DFT (r2SCAN) gives NiSn (space group C2/m) a G-modulus of 63 GPa and an E of 162 GPa.

DFT (r2SCAN) gives a (210)-oriented surface of TaRe (space group Pm-3m) a workfunction of 4.18 eV.

r2SCAN+rVV10 gives La4BiAs3 (space group I4/mmm) a bulk modulus B of 66 GPa.

DFT (r2SCAN) predicts that La₇YZr₆N₁₄ (space group R-3) has a volume per atom of 14.9 A^3/atom.

G0W0 from r2SCAN gives CsBa₂Sr(CN₂)(N₃)F₄ (space group Cmme) a calculated fundamental band gap from G₀W₀ of 5.47 eV.

r2SCAN+rVV10 gives rhombohedral mercury titanate (space group R3c) a theoretical density of 8.64 g cm⁻³ and a cohesion energy of 5.00 eV atom⁻¹.

DFT (r2SCAN) gives a (101)-oriented surface of Cs₂CaSiO₄ (space group Pca2₁) (remark: may be polar) a surface energy of 0.67 J m-2.

r2SCAN+U+rVV10 gives TlFe(CO3)(SeO3) (space group R-3) a calculated bandgap energy of 2.07 eV.